DFT results

| formula | space group | case | method | remark | electron affinity [eV] | experimental value |
|---|---|---|---|---|---|---|
| Ag2TeS2Se | Cmc2_1 | (010)-oriented surface, 4.2 Å film | LDA | - | 4.20 | - |
| lithium chloride | P4_2/mnm | (110)-oriented surface, 11.6 Å film | PBEsol | - | 1.95 | - |
| Ga5NPAs3 | Imm2 | (010)-oriented surface, 7.6 Å film | HISS | - | 4.23 | - |
| CuSe2Cl | P21/c | sheet, 3 layers | PBEsol+D3 | - | 4.89 | - |
| Ga3Al2As5 | I-4m2 | (100)-oriented surface, 4.0 Å film | PBEsol | - | 3.80 | - |
| SrTeF6 | C2/m | (100)-oriented surface, 8.9 Å film | r2SCAN | - | 2.20 | - |
| Pb5Se2Te3 | Immm | (100)-oriented surface, 8.9 Å film | PBEsol | doubtful: the cells may differ in a second way, such as a distortion that only some of them made, so their differences needn't come from the stated change | 3.90 | - |
| rutile lead dioxide | - | (001)-oriented surface, 5.1 Å film | SCAN | - | 6.22 | - |
| KCdSbCl6 | P312 | (11-20)-oriented surface, 6.8 Å film | PBEsol | - | 3.54 | - |
| Ag2CuInSe4 | I-42m | (100)-oriented surface, 3.6 Å film | r2SCAN | - | 5.67 | - |
| BaBe2N2 | I4/mcm | (101)-oriented surface, 7.0 Å film | r²SCAN+rVV10 | - | 1.64 | - |
| Rb2Te5 | C2/m | (001)-oriented surface, 10.2 Å film | PBEsol | - | 2.75 | - |
| VNICl3 | P-1 | ultrathin sheet, 1 layer | r²SCAN+D3(BJ) | - | 5.49 | - |
| cubic calcium fluoride | - | (311)-oriented surface, 9.8 Å film | HISS | - | 1.10 | - |
| In3Al2P4As | Imm2 | (010)-oriented surface, 8.1 Å film | r2SCAN | - | 4.02 | - |
| Cs2Cd2SnTe4 | C2/m | (010)-oriented surface, 4.6 Å film | PBEsol | - | 2.76 | - |
| Cd4MnS4Se | I-4 | (100)-oriented surface, 13.8 Å film | HSE06 | - | 4.46 | - |
| LaAuZnAs2 | P3m1 | (11-20)-oriented surface, 6.5 Å film | vdW-DF2 | - | 3.57 | - |
| scandium oxyiodide | C2/m | ultrathin sheet, 1 layer | LDA | - | 4.08 | - |
| Cs2TeO2F4 | C2/m | (010) surface, 12.5 Å film | MS-PBEl | - | 2.25 | - |
| La2OS2 | Cmc2_1 | (010)-oriented surface, 7.6 Å film | PBEsol+D3 | - | 2.50 | - |
| stishovite (silica) | P4_2/mnm | (110)-oriented surface, 8.9 Å film | MVS | - | 3.35 | SiO2 (amorphous): electron affinity 0.9 eV (298 K) |
| Cu2HgSiS4 | I-42m | (100) surface, 5.4 Å film | HSEsol+SOC | - | 4.68 | - |
| WAlO4 | C2/m | (110)-oriented surface, 9.7 Å film | PBEsol | - | 4.39 | - |
| ScBiO4 | P2/c | (001)-oriented surface, 10.6 Å film | HISS | - | 5.78 | - |
| YHOSe | P2_1/m | (100)-oriented surface, 20.6 Å film | r2SCAN | - | 2.84 | - |
| TiMn2S6 | C2/m | sheet, 1 layer | HSE06 | doubtful: this k-mesh is coarse for a metal | 5.30 | - |
| MgPb3S3Se | Cm | (010)-oriented surface, 4.1 Å film | r²SCAN+rVV10 | - | 2.73 | - |
| calcium magnesium oxide | - | film with its surfaces parallel to the (010) planes, about 9 Å thick, with Cd for the outermost Mg | PBEsol | - | 1.84 | - |
| Ba2Zn2O2SeTe | P3m1 | (11-20)-oriented surface, 4.2 Å film | HSE06 | - | 1.55 | - |
| Ba2Au2Sn | Immm | (010)-oriented surface, 6.4 Å film | BEEF-vdW | - | 2.98 | - |
| Ca2PbBr6 | - | ultrathin sheet | LDA | - | 3.80 | - |